First-principles data

Formula, Space group, Theory, Remark, m_e* [m0]
cubic FeLuBa2O6, No. 225, LAK, not the ground state, 0.42
monoclinic LiK2F3, No. 15, HSE06 hybrid DFT, -, 0.60
hexagonal Cd2BeSTe2, No. 186, r2SCAN meta-GGA, -, 0.16
tetragonal InSr2O3Cl, No. 129, r2SCAN meta-GGA, -, 0.37
BaSrMgAs2, Cm, MN15-L, -, 0.43
monoclinic Zr2HfSSe5, No. 8, rVV10, doubtful, 0.52
trigonal SrSiSO6, No. 149, r2SCAN meta-GGA, -, 0.61
Ag2AlBTe2Se2, C2, TASK, -, 0.21